Computed values

formula; symmetry; case; functional; remark; result
N2 Nb1 Zr1; P6̄m2, no. 187; [112̄0] axis strained uniaxially by +1.2%; PBE; -; "N(E) within ~0.2 eV of EF 0.407 states/eV per atom; average Fermi velocity 4.102 10⁵ m/s; ΔE vs. the undeformed cell 2.063 meV/atom; σ_uniaxial (tensile > 0) 4.971 GPa"
Cd2 Hg1 S4 Zn1; P3m1, no. 156; -; PBE; -; calculated Eg^dir 0.656 eV
Hf1 S1 Te1; -; two-dimensional structure, +1.2% in-plane biaxial strain; PBE; without LO-TO splitting; highest phonon wavenumber at q = 0 (without LO–TO splitting) 276 cm⁻¹
O1 Sb4 Se4 Te1; Cm, no. 8; -1.5% biaxial strain parallel to (100); PBE+D3(BJ); -; calculated band gap 0.00 eV
Ti2CS; P63/mmc; -; revTPSS; -; N(E) within ~0.2 eV of EF 0.255 states/eV per atom
Ge1 Mg2 O6 Si1; R3, no. 146; -; rigid-ion Morse (force field); -; "VRH shear modulus G 88.35 GPa; Young's modulus (Voigt–Reuss–Hill average) 230.1 GPa; C11 382.3 GPa; C12 158.6 GPa; C13 88.74 GPa; C33 327.3 GPa"
Co3 Mn1; P4/mmm, no. 123; -2% biaxial strain parallel to (001); PBEsol; -; "a 2.725 Å; c-axis length 5.874 Å; mass per unit volume 8.822 g/cm^3; avg. NN distance rNN 2.415 Å; distance from cobalt to the closest atom in its first coordination shell 2.407 Å; longest Co bond length in the first coordination shell 2.439 Å"
ordered Zr₀.₅Hf₀.₅O₂; P4̄m2, no. 115; -; PBEsol; -; V/N 10.9 Å^3/atom
ordered Sn₀.₂Si₀.₈C; Imm2, no. 44; -; GFN1-xTB (tight binding); doubtful; me* 0.43 m_e
Bi3 Ge1 Sb1 Te7; P3m1, no. 156; +3% (0001) biaxial strain, out-of-plane dimension fixed; HSE06@PBE; doubtful: the step to a band edge, which was taken from another method's bands, may not hold here; calculated Eg^dir 0.536 eV
Mn2 P1; P6̄2m, no. 189; FM ordering; PBEsol; -; magnetization M 1.13 μB/atom
In2 N5 Sc2 Y1; R3̄m, no. 166; -; MACE-MPA-0 (machine-learned potential); -; C44 82.27 GPa
Tl2InI3; Cmmm; at 4.5 GPa; LAK; -; me* 0.24 m_e
As1 Ga3 N1 P1; Cm, no. 8; -2% biaxial strain parallel to (001); PBE; -; N(E) within ~0.2 eV of EF 0.025 states/eV per atom
Ge1 N8 Si2 Sn3; Pm, no. 6; +1.6% (010) biaxial strain, out-of-plane dimension fixed; PBE0@PBE; -; calculated Eg^dir 2.850 eV
Ge1 N1 V3; Cmcm, no. 63; -; PBEsol; -; N(E) within ~0.2 eV of EF 0.764 states/eV per atom